pristine Cu(110), ordered monolayer of the phosphonic acid C10H6F17O3P (R-PO(OH)2 → RPO3H* + ½ H2, R = 1H,1H,2H,2H-perfluorodecyl), molecules packed at 2.79 per nm², 1 to a cell by BEEF-vdW on rev-vdW-DF2 geometries (remark: this kind of calculation missed its lab check; such changes were mostly too negative; a thicker slab binds a little more weakly) -> Φ_coated − Φ_uncoated 0.26 eV